When WSSe [P-3m1, no. 164] (-1.5% [11-20] uniaxial strain) is calculated with optB88-vdW, the volume per atom is 20 Å3/atom.